Simulation summary

| compound | system | method | remark | result |
|---|---|---|---|---|
| (1,5-cyclooctadiene)(ethylcyclopentadienyl)iridium adsorbed on α-cristobalite SiO2(101) with 4.9 single silanols per nm² | molecular adsorption, coverage 0.61 nm⁻² | HSE06-D3//r2SCAN+rVV10 | the same calculation in r2SCAN+rVV10 missed its lab check | energy of adsorption, negative when adsorption is favorable -1.12 eV |
| the reaction HCN* → CN* + H* on Si-terminated tetragonal WSi2(112) | - | harmonic transition-state theory on r2SCAN+rVV10//rev-vdW-DF2 | the same calculation in rev-vdW-DF2 missed its lab check on barriers; the surface itself rearranges | log10 of the forward rate constant in s⁻¹ at 200 °C 0.4; log10 of the forward rate constant in s⁻¹ at 300 °C 2.8; log10 of the forward rate constant in s⁻¹ at 400 °C 4.4 |